DFT results

Within RPBE on rescaled r²SCAN geometries, a free-standing 0.62 nm thick (100) film of cubic Ag (space group Fm-3m) (3 atomic layers, 300 K, current along [011]) (remark: not checked against measurements) is found to have a width-normalized ballistic conductance of 7.22 G₀/nm, an area-specific ballistic conductance G_bal/A of 0.886 ×10¹⁵ S/m², a ratio of ballistic conductance per cross-sectional area to that of the bulk of 1.02 and a conductivity normalised by its bulk value at the same constant τ of 0.932.

Within rev-vdW-DF2//r²SCAN+rVV10, the reaction O-H* + Ru(EtCp)2 → O-Ru(EtCp)* + EtCpH (Ru(EtCp)2 = bis(ethylcyclopentadienyl)ruthenium) at a full inhibitor layer of acetylacetone (enol) (bound by Hacac + OH* → C5H7O2* + H2O; 3.3 per nm²) on amorphous HfO2 with 6.7×10¹⁴ OH/cm² (1.19 nm² cell) (remark: not checked against measurements; a surface atom is drawn up, over an unknown barrier; one patch of a glass that a learned potential made) is found to have an E(adsorbed products) − E(separated reactants) of 3.01 eV and a reaction energy to the fully separated products, referenced to the separated reactants of 3.79 eV.

Within r²SCAN+rVV10, a full inhibitor layer of HCOOH (bound by HCOOH → CHO2* + ½ H2) on bare ruthenium(0001) (1.57 nm² cell, 7.6 molecules per nm²) (remark: this method missed its lab check on layers' densities and losses) is found to have a layer-averaged reaction energy per molecule of -1.63 eV and a reaction energy of putting back the most weakly held molecule of -1.35 eV.

A C atom (bonded to 3 H and C; one of 2 alike) of intact adsorbed iPrOH on clean (111) surface of iridium (coverage 0.98 per nm²) was studied in RPBE ΔSCF on r²SCAN+rVV10 geometries, where its binding energy E_b of the carbon 1s level with respect to the Fermi energy after calibration to one experimental line equals 284.42 eV.

the 180° domain wall on (010) in polar orthorhombic (Pca21) ZrO2 (with the tetragonal pattern kept and the polar layers in register, at +2% biaxial strain across the polar axis) was studied in DFT-PBEsol (remark: not checked against measurements), where its domain wall energy density equals 239 mJ/m² and its difference in polarization between the two sides of the wall, O staying in its cation tetrahedron equals 93.1 μC cm⁻².

gaseous AlCl3(OH2) (name: aquatrichloroaluminium) was studied in binary-encounter-Bethe (BEB) theory on Hartree-Fock orbitals with an ωB97M-V threshold (remark: not checked against measurements), where its total electron-impact ionization cross section Q_ion(12 eV) equals 0.0965 Å², its total electron-impact ionization cross section Q_ion(15 eV) equals 1.64 Å², its total electron-impact ionization cross section Q_ion(20 eV) equals 5.02 Å², its total electron-impact ionization cross section Q_ion(30 eV) equals 9.48 Å², its total electron-impact ionization cross section Q_ion(50 eV) equals 13.1 Å² and its total electron-impact ionization cross section Q_ion(70 eV) equals 13.8 Å².

An O atom (neighbours Ga at 1.91 Å (which has 3 O), Zn at 1.92 Å (4 O), Zn at 1.94 Å (3 O), Zn at 2.09 Å (4 O); 2.81 Å from the defect) at an O vacancy (charge +1; the missing O was bonded to 1 In, 1 Ga and 1 Zn; nearest metals Ga at 1.6 Å, Zn at 2.4 Å, In at 3.3 Å, Zn at 3.3 Å and Zn at 3.4 Å) in low-density a-InGaZnO4 (ρ = 5.24 g/cm³) was studied in HSE06 on r²SCAN geometries (remark: not checked against measurements; a learned potential made the glass; this form is never the stable one in HSE06), where its contact hyperfine parameter for O-17 equals -71.3 MHz, its principal ¹⁷O hyperfine coupling constant of smallest magnitude equals -58.1 MHz, its ¹⁷O hyperfine tensor eigenvalue of second-largest magnitude equals -58.6 MHz and its largest-magnitude principal value of the ¹⁷O hyperfine tensor equals -97.3 MHz.

Ti3O (space group P-31c) (r2SCAN structure) was studied in DFT (r2SCAN), where its (ρ₀λ)_a, constant mean free path equals 50.6 ×10⁻¹⁶ Ω m², its resistivity–mean free path product for transport along c, constant-λ approximation equals 21.8 ×10⁻¹⁶ Ω m² and its resistivity times electron mean free path (same λ for all states, from the directional mean of the conductivity) equals 35.1 ×10⁻¹⁶ Ω m².